## MnSr$_2$TeO$_6$ in I4/m
DFT-PBEsol results
remark: not the ground state
volumetric mass density: 5.894 g/cm³
average nearest-neighbor distance: 2.095 Å
unit-cell edge length a: 5.612 Å
c-axis length: 8.118 Å
average nearest-neighbor distance at the 6-coordinate Mn site: 2.091 Å

## HfTiGe2O8 in I-4m2
DFT-PBE results
volumetric mass density: 6.016 g/cm³
average nearest-neighbor distance: 1.825 Å
unit-cell edge length a: 6.616 Å
c-axis length: 6.300 Å
average nearest-neighbor distance at the 8-coordinate Ti site: 2.150 Å

## Mg3Zn2S5 in C2/m
DFT-PBEsol results
volumetric mass density: 3.606 g/cm³
average nearest-neighbor distance: 2.536 Å
unit-cell edge length a: 12.00 Å
lattice parameter b: 3.620 Å
c-axis length: 8.860 Å
interaxial angle β in the conventional cell: 119.4 °

## MgO in Pm-3n, -2% biaxial strain in the (001) plane
DFT-PBE results
volumetric mass density: 2.321 g/cm³
average nearest-neighbor distance: 1.966 Å
shortest O–neighbor distance in the first coordination shell: 1.961 Å
longest O–neighbour distance in the first coordination sphere: 1.977 Å
ε$_⊥$ (normal to the (001) plane): 1.132 %
experiment: unstrained MgO (magnesia, Fm-3m): density = 3.58 g/cm³